| formula | symmetry | system | theory | association energy (Zr<sub>Hf</sub><sup>0</sup> + O<sub>i</sub><sup>2+</sup> → (Zr<sub>Hf</sub>–O<sub>i</sub>)<sup>2+</sup>, positive = bound) [eV] | association energy (Zr<sub>Hf</sub><sup>0</sup> + O<sub>i</sub><sup>0</sup> → (Zr<sub>Hf</sub>–O<sub>i</sub>)<sup>0</sup>, positive = bound) [eV] | association energy (Zr<sub>Hf</sub><sup>0</sup> + O<sub>i</sub><sup>2-</sup> → (Zr<sub>Hf</sub>–O<sub>i</sub>)<sup>2-</sup>, positive = bound) [eV] |
|---|---|---|---|---|---|---|
| monoclinic HfO<sub>2</sub> | P2<sub>1</sub>/c, No. 14 | hafnium-site zirconium complexed with an oxygen self-interstitial | HSE06 hybrid DFT | 0.04 | 0.06 | 0.07 |